Calculated properties

free-standing 2H-MoTe₂ monolayer with an adsorbed Ti atom by HSE (remark: the same atoms are lower as another defect; such values missed their lab check) → acceptor ionization energy (0/-) 1.43 eV, (0/-) defect level below the bottom of the conduction band 0.14 eV, absolute (0/-1) transition level (vacuum level = 0) -3.79 eV
tetragonal GeO₂, sodium in an interstitial position by DD-RSH-CAM + a hydrogenic model with r2SCAN's band mass (remark: a lower state may be missing; the host's gap may be too wide; this method missed its lab check) → (+/0) defect level above the top of the valence band 5.21 eV, donor ionization energy (+/0) 0.02 eV
3C-SiC (F-43m), Y on Si's site by r2SCAN with HSE06 band edges (remark: less sure for a partly filled d or f shell; this method missed its lab check) → acceptor ionization energy (0/-) 1.14 eV, (0/-) defect level below the bottom of the conduction band 1.09 eV
monoclinic HfO₂ (P2₁/c, No. 14), fluorine–nitrogen complex (F_O–Nᵢ), lowest formation energy configuration for each q by DD-r2SCAN (remark: the pair may not be bound; not checked against measurements) → (2+/0) defect level above the top of the valence band 2.64 eV, dε(+2/0)/dP, referenced to the VBM 14 meV/GPa, pressure coefficient of the (+2/0) transition level relative to the conduction band, as depth below the CBM -6 meV/GPa
N on O's site in amorphous In-Ga-Zn oxide (In:Ga:Zn = 1:2:1), at an O site originally bonded to Ga at 1.85 Å, Zn at 1.94 Å, In at 2.27 Å by r²SCAN (remark: a learned potential made the glass; not checked against measurements, and a related check on crystals missed; one site in one model) → (+/-) defect level above the top of the valence band 0.78 eV
amorphous Ga₂O₃ containing an O_i defect, peroxo species when q = 0, r(O–Ga) = 1.95, 2.01 Å and, for the partner atom, r(O′–Ga) = 2.02, 2.13 Å by HSE (remark: a learned potential made the glass; not checked against measurements, and a related check on crystals missed; one site in one model) → (0/2-) defect level above the top of the valence band 1.96 eV
molybdenite (MoS₂) (P6₃/mmc, No. 194), strontium at the molybdenum position by DD-RSH-CAM (remark: not converged with the cell's size; a lower state may be missing) → acceptor ionization energy (0/-) 0.10 eV, (0/-) defect level below the bottom of the conduction band 1.37 eV
hexagonal BN, cobalt in an interstitial position by HSE (remark: a lower state may be missing; less sure for a partly filled d or f shell; a charge may not be stable; the host's gap may be too narrow; this method missed its lab check) → (2+/+) defect level above the top of the valence band 0.22 eV, (2+/+) defect level below the bottom of the conduction band 5.29 eV
ordered Hf₀.₅Zr₀.₅O₂ (Pc, No. 7), carbon–nitrogen complex (C_O–N_O), chemically ordered alloy, most stable configuration at every charge state by r²SCAN (remark: its two charges lie on unlike sites or axes; not checked against measurements) → (3+/+) defect level above the top of the valence band 2.11 eV, dε(+3/+1)/dP, referenced to the VBM -7 meV/GPa, pressure coefficient of the (+3/+1) transition level relative to the conduction band, as depth below the CBM 20 meV/GPa
alpha-quartz SiO2 (P3221), As on O's site, in its lowest form at each charge by HSE (remark: the spin is unsure; not checked against measurements) → (+/0) defect level above the top of the valence band 2.51 eV, dε(+1/0)/dP, referenced to the VBM 91 meV/GPa, pressure coefficient of the (+1/0) transition level relative to the conduction band, as depth below the CBM 14 meV/GPa
C (Fd-3m, No. 227), cadmium substitutional, lowest formation energy configuration for each q by HSE → acceptor ionization energy (0/-) 2.55 eV, dε(0/-1)/dP, referenced to the VBM 3 meV/GPa, pressure coefficient of the (0/-1) transition level relative to the conduction band, as depth below the CBM 3 meV/GPa
tetragonal ZrO₂, platinum in an interstitial position by HSE (remark: a lower state may be missing; spin-orbit coupling matters here, and is left out; less sure for a partly filled d or f shell; an unsure finite-size correction; the host's gap may be too narrow; this method missed its lab check) → (5+/4+) defect level above the top of the valence band 1.20 eV, (5+/4+) defect level below the bottom of the conduction band 4.54 eV